Calculated properties

Sb2Te3, primary knock-on tellurium atom, tetradymite structure, primary knock-on with 6 Sb bonds, 140 atoms at 0 K, r2SCAN+rVV10 cell, initial momentum along [0.61 -1 0.39 -0.08], 37° from the nearest bonded neighbour, 1.6 Å impact parameter on the Te atom 4.0 Å ahead / r²SCAN molecular dynamics (remark: not checked against measurements) / total formation energy of the relaxed defects left by a recoil of 20.6 eV 1.87 eV
anatase TiO2 (I41/amd) doped with Cl on 3.12% of the O sites (1.8×10²¹ cm⁻³), neutral dopant array, unrelaxed cell (undoped r2SCAN lattice), site symmetry m, SOC off / HSE06 on r²SCAN geometries (remark: not checked against measurements) / doping-induced valence band edge shift (aligned at the host cores) -0.107 eV / VBM spectral weight 79 % / Cl contribution to the valence band maximum 2.6 % / host-core-aligned shift of the conduction band minimum (CBM) with doping -0.044 eV / spectral weight P_Km(k) of the conduction band edge state 89 % / percentage contribution of chlorine to the conduction band minimum (CBM) 0.1 %
hafnon (HfSiO4), Co replacing Hf, charge 0, spin 5/2, about Cs symmetry, nucleus: Hf with 8 O at 2.08 to 2.28 Å, 3.84 Å from the atom with the most spin / hybrid DFT (HSE06) / net unpaired spin inside the atomic Voronoi polyhedron -0.010 electrons / p-orbital spin population in the atom's PAW sphere -0.001 electrons / integrated d spin density inside the atomic PAW sphere -0.010 electrons
CoSi2(111)/bcc Ta(110) coincidence interface with Si-terminated CoSi2, Sb on a Si site, areal solute density 1/1.22 nm⁻², commensurate 5:8 surface cells, θ = 24.7°, ε(Ta) = 0.5%, -1.5% / RPBE (remark: not checked against measurements; an idealized interface, with no sites tried inside the Ta) / ΔE_seg for the lowest-energy segregation site, bulk CoSi2 substitutional reference (negative = attractive) -0.01 eV
amorphous In-Zn oxide (In:Zn = 1:1), In atom (bonded to 5 O; 2.99 Å from the defect) at an O vacancy with one H 2.2 Å away (charge -1; as H on metal; the missing O was bonded to 2 In and 1 Zn; the metals nearest to the vacant site are Zn at 1.7 Å, In at 1.7 Å, In at 1.9 Å, Zn at 3.1 Å and Zn at 3.5 Å) / DFT (r2SCAN) (remark: such values missed their lab check, which had only other elements; a learned potential made the glass; it may ionize in a larger cell; metals trap two of the electrons, and in HSE06 such forms are almost never as stable as charge +1) / ¹¹⁵In quadrupolar coupling constant C_Q 140 MHz / EFG tensor asymmetry 0.22
the intermediate in the aqueous cleavage of the Si-N bond of Si(NHSiH3)2(OH)-NHSiH3 (a cluster model of silicon nitride) by H2O2 (keeping its O-O bond), 3 further explicit waters, etchant at 1 mol/L, associative path; at this point: adduct / B3LYP-D4/C-PCM / r(Si–N_leaving) 2.007 Å
bare Cu(111), In atom (bonded to 3 Cl, and to 3 Cu of the surface) of intact adsorbed InCl3, coverage 1.14 per nm² / r²SCAN ΔSCF on r²SCAN+rVV10 geometries (remark: not checked against measurements; at best metastable, as a reacted form is lower) / shift in In 3d5/2 core ionisation energy (binding energy plus adsorbate-free surface work function) relative to indium attached to 3 Cl in InCl3 gas -4.09 eV / initial-state In 3d5/2 binding energy shift (vs. In bound to 3 Cl in gaseous InCl3, work function of the adsorbate-free surface added) -0.95 eV / final-state (FS) term of the In 3d5/2 CLS (ref. In bound to 3 Cl in InCl3 gas, adsorbate-free surface WF added) -3.14 eV
a regular Al-O bond near the interface of Al2O3 on Si(001), 1.8 Å into the amorphous Al2O3 from interface 1, the upper (001) face of Si against Al2O3, total charge 0, reaction: Al-O + H2 → Al-H + H-O / DFT (r2SCAN) (remark: one path at one site in one model; only H's modes are counted, with one too many at the saddle; not checked against measurements) / zero-point vibrational energy (ZPVE) correction to the forward barrier height, with H 0.056 eV / ZPE(TS) − ZPE(initial state), D isotope 0.040 eV / ΔZPE of the reverse barrier with hydrogen -0.091 eV / ΔZPE of the reverse barrier with deuterium -0.065 eV / reaction-energy shift from zero-point motion for ¹H 0.147 eV / ΔZPE of reaction for D 0.104 eV
NiAl in Pm-3m, dissolved Os, rich limits set by the pure elements or spontaneous vacancies, ignoring other compounds / optB86b-vdW on r²SCAN geometries (remark: the same calculation in r2SCAN missed its lab check) / Ni-rich equilibrium activation enthalpy of diffusion via V_Ni, with its most stable site as the zero of energy 4.67 eV / activation energy for Ni-vacancy-mediated diffusion at equilibrium under Al-rich conditions, referenced to the most stable site 3.61 eV
the reaction CH3CHCHC* → CH2CHCHC* + H* on Si/Ti-terminated C54-TiSi2(131) (axes a < b < c) / harmonic transition-state theory on RPBE//rev-vdW-DF2 / decadic logarithm of the forward rate coefficient in s⁻¹ at 200 °C 7.2 / decadic logarithm of the forward rate coefficient in s⁻¹ at 300 °C 8.2 / decadic logarithm of the forward rate coefficient in s⁻¹ at 400 °C 8.9 / log₁₀(k_−1/s⁻¹), reverse step, per site with θ = 1 for each reacting adsorbate, T = 300 °C 8.9
MgO in Fm-3m, Pt on Mg's site, charge +1, spin 1/2, about D4h symmetry, nucleus: Mg with 6 O at 2.02 to 2.11 Å, 4.28 Å from the atom with the most spin, mean of 2 alike / hybrid DFT (HSE06) / C_Q(²⁵Mg) -4.27 MHz / asymmetry parameter of the electric-field-gradient (EFG) tensor 0.00 / net unpaired spin inside the atomic Voronoi polyhedron 0.011 electrons / local s-channel spin population (PAW-sphere projection) 0.002 electrons / p-orbital spin population in the atom's PAW sphere 0.003 electrons / integrated d spin density inside the atomic PAW sphere 0.001 electrons
gas-phase formation of RhHCl2 and GeH3Cl from RhCl3 and GeH4 via ligand exchange / ωB97M-V//ωB97X-D3(BJ) (remark: not checked against measurements; a ground state's spin is unsure; a lower saddle may exist) / enthalpy of the singlet transition state for step 1 of 2 relative to the separated reactants at 298 K -35.7 kJ/mol
2H-WSe2 in P63/mmc, pair made of Cl replacing Se and N replacing Se, 2H polytype, at the measured lattice, charge 0, C3v symmetry, local vibrational mode: the 2nd highest of 3 / hybrid DFT (HSE06) / harmonic vibrational frequency 586 cm⁻¹
α-quartz SiO2 in P3221, F on O's site next to Hf on Si's site, charge 0, spin 1/2, about C1 symmetry, nucleus: O with 2 Si at 1.62 Å, 1.62 Å from the atom with the most spin, the lower in isotropic coupling's size of 2 such / hybrid DFT (HSE06) (remark: this charge is never the stable one) / ¹⁷O principal hyperfine coupling constant (smallest in magnitude) -39.6 MHz / principal component of A(¹⁷O) with the second-largest magnitude -39.9 MHz / ¹⁷O A-tensor eigenvalue of largest magnitude -52.0 MHz / core contribution to the ¹⁷O Fermi contact term 2.15 MHz
ordered In0.125Al0.875N in Cm, Ba replacing In, ordered alloy, chemical potentials referenced to the elemental phases / rev-vdW-DF2 with HSE06 band edges (remark: not converged with the cell's size; not checked against measurements) / defect formation energy E^f for a mid-gap Fermi level 3.49 eV / equilibrium charge state for a mid-gap Fermi level -1 e
bare (110) face of In0.5Ga0.5As, Cl atom (bonded to Hf, and to In of the surface) of intact adsorbed HfCl4, coverage 0.69 × 10¹⁴ cm⁻² / r²SCAN ΔSCF on r²SCAN+rVV10 geometries (remark: not checked against measurements; the alloy is an ordered stand-in) / Cl 2p3/2 core-level shift (CLS) from the line of Cl bound to Hf in gas-phase HfCl4 -1.87 eV / Cl 2p3/2 binding-energy shift excluding final-state relaxation, relative to Cl bound to Hf in gaseous HfCl4 -0.02 eV / screening contribution to the Cl 2p3/2 binding energy shift with respect to Cl bound to Hf in gaseous HfCl4 -1.85 eV
single Cu adatom on the Re(0001) surface / transition-state theory on RPBE with r²SCAN+rVV10's prefactor (remark: the same calculation in r2SCAN+rVV10 missed its lab check on barriers) / per-path rate constant for hopping in the lowest-barrier direction at 25 °C 3.9e+09 s⁻¹ / per-path rate constant for hopping in the lowest-barrier direction at 100 °C 1.4e+10 s⁻¹ / per-path rate constant for hopping in the lowest-barrier direction at 250 °C 6.1e+10 s⁻¹
Co in Fm-3m, Ti-C pair (Ti on Co's site and interstitial C), 108-site supercell, 3.05 Å apart, sharing 3 host neighbours, C beside 6 Co / RPBE on rescaled r²SCAN geometries (remark: not checked against measurements) / binding energy (positive for attraction) 0.127 eV
(CH3)2NNH2(ads) → CH3N(CH2)NH2(ads) + H(ads) on acetylacetonate-covered Ir(111) (3.1 ligands/nm²), 1.61 nm² cell, acac: acetylacetonate / harmonic transition-state theory on RPBE//rev-vdW-DF2 (remark: the layer has a lower arrangement that the search missed; the layer rearranges into a higher form than its reference, and a lower one may exist; the search may have missed a lower arrangement of the layer; may be too fast, as any rise to the separated fragments isn't counted; the reactant is unbound in this method, so this means little) / decadic logarithm of the forward rate coefficient in s⁻¹ at 200 °C -14.0 / decadic logarithm of the forward rate coefficient in s⁻¹ at 300 °C -9.7 / decadic logarithm of the forward rate coefficient in s⁻¹ at 400 °C -6.8
clean Ge(001)-2×1, reaction BH3(g) → BH2* + H* (dissociative adsorption; BH2 goes to the Ge atom and H to the Sn atom) at neighbouring atoms of two dimers in one row (bare Ge and bare Sn), 2.56 nm² cell / rev-vdW-DF2//r²SCAN+rVV10 (remark: r2SCAN+rVV10 missed its lab check on barriers) / surface reaction barrier from the adsorbed reactant, E_act 0.88 eV / transition-state energy relative to the separated reactants -0.30 eV
bare (110) face of InP, N atom (in H3N2; bonded to H and N, and to In of the surface) of the adsorbed product of the step N2H4 → NHNH2* + H* (N2H4 dissociates at a bond to H), coverage 0.68 × 10¹⁴ cm⁻² / PBEsol ΔSCF on r²SCAN+rVV10 geometries (remark: its lab check passed, but had no case like this; the product may have lower forms) / N 1s BE (vs. E_vac of the adsorbate-free surface, one-point calibration to experiment) 402.79 eV
reaction AlH2(Me-amd)* → AlH(Me-amd)* + H* on Al-terminated Ni2Al3(10-11), Me-amd: N,N'-dimethylacetamidinate / harmonic transition-state theory on r²SCAN+rVV10//rev-vdW-DF2 (remark: the same calculation in rev-vdW-DF2 missed its lab check on barriers) / decadic logarithm of the forward rate coefficient in s⁻¹ at 200 °C 5.3 / decadic logarithm of the forward rate coefficient in s⁻¹ at 300 °C 6.8 / decadic logarithm of the forward rate coefficient in s⁻¹ at 400 °C 7.8 / log₁₀(k_−1/s⁻¹), reverse step, per site with θ = 1 for each reacting adsorbate, T = 300 °C 6.6 / log10 of the reaction probability per gas-surface collision at 300 °C 0.0
adsorbate-free Au(111) surface, ordered monolayer of the phosphonic acid C12H11O3P (R-PO(OH)2 → RPO3H* + ½ H2, R = biphenyl-4-yl) / optB88-vdW on rev-vdW-DF2 geometries (remark: not checked against measurements; without the herringbone reconstruction; a small difference, which magnifies errors) / incremental reaction energy per added molecule (3.43 → 3.92 nm⁻², negative if exothermic) -1.9 eV / incremental reaction energy per added molecule (3.92 → 4.58 nm⁻², negative if exothermic) -2.1 eV
non-crystalline Ga2O3, defects: none / DFT (r2SCAN) (remark: such values missed their lab check; a learned potential made the glass) / average magnitude of the ⁷¹Ga quadrupole coupling constant C_Q, maximum of 8 quenched samples 17.3 MHz / 1σ scatter of the mean quadrupole coupling constant magnitude C_Q of ⁷¹Ga over 8 quenched samples 0.5 MHz
the reaction SiF3N(CH3)2* → SiF2N(CH3)2* + F* on Si-terminated HfSi(210) (axes b < c < a) / rev-vdW-DF2 (remark: not checked against measurements) / ΔE of reaction with adsorbates at infinite separation -0.92 eV
Al in Fm-3m, atomic H_ads on the (111) face, H adsorbed mid-terrace on unreconstructed vicinal (332), coordinated to 1 terrace Al, close-packed B-type steps (triangular microfacet), terrace width 13.1 Å, one H per 8.5 Å of step / DFT (PBEsol) (remark: not checked against measurements; on a coarse k-mesh; may be a saddle) / energy above the most favorable binding site at the terrace center 0.15 eV
p(2×2) asymmetric-dimer model of clean Si(100), one impact of a neutral 75 eV Ar atom, impinging along the normal, 0.1 Å off the middle of the widest gap between top atoms, lateral distances 2.00 Å to Si sitting 1.4 Å below the top and 0.10 Å to Si sitting 2.7 Å below the top, 0 K slab, when the force on the projectile peaks / r²SCAN molecular dynamics (remark: the slab is thin for this impact; one trajectory, not a mean) / projectile position along the inward surface normal, with the highest host atom as zero 1.67 Å
single Ni adatom on the Rh(111) surface / RPBE (remark: the same calculation in r2SCAN+rVV10 missed its lab check on barriers) / E_d (hopping, easiest direction) 0.139 eV
zinc-blende GaP in F-43m, Ag replacing Ga, lowest-energy structure taken separately for each charge / hybrid DFT (HSE06) (remark: not checked against measurements) / change in charged-state formation energy at E_F = VBM, q = -2, hydrostatic ΔV/V = -1.5% 44 meV / change in charged-state formation energy at E_F = VBM, q = -2, hydrostatic ΔV/V = +1.5% -46 meV / formation energy shift for q = -2 at E_F = E_V under -2% in-plane biaxial strain on (001), energetically preferred orientation -107 meV / formation energy shift for q = -2 at E_F = E_V under +2% in-plane biaxial strain on (001), energetically preferred orientation -355 meV / change in defect formation energy at -1% strain under uniaxial stress along [110] for charge state -2, most favorable orientation, Fermi level at the VBM -106 meV / change in defect formation energy at +1% strain under uniaxial stress along [110] for charge state -2, most favorable orientation, Fermi level at the VBM -86 meV
cubic Y2O3 in Ia-3, vacancy of Y, on the Y site with 6 O neighbours at a mean 2.28 Å, net spin 1 μB at charge 0 and 0 μB at charge -1 / hybrid DFT (HSE06) (remark: one charge is never the lowest (negative U); such barriers missed their lab check, and real ones can be far lower) / classical electron capture barrier at charge 0 from the configuration coordinate diagram 0.71 eV / Marcus activation energy for electron capture by the defect in charge state 0 0.68 eV
hydroxylated α-Al2O3(0001), with 15.3 bridging OH per nm², ordered monolayer of the aminosilane C16H34F3NSi (O-H* + R-SiMe2(NMe2) → O-SiMe2R* + HNMe2, R = 12,12,12-trifluorododecyl), 3.41 molecules per nm², 2 per cell / rev-vdW-DF2 (remark: this kind of calculation missed its lab check; such changes were mostly too negative) / coating-induced work function change Δφ from the vacuum level shift under flat-band conditions 2.14 eV
Ge on Si's site near the interface of SiO2 on Si0.75Ge0.25(001) strained to Si, 3.0 Å into the amorphous SiO2 from interface 1, at a site bonded to 4 O / hybrid DFT (HSE06) (remark: one site in one model; shallow levels aren't counted) / charge state stable throughout the band gap of Si0.75Ge0.25 0.00 e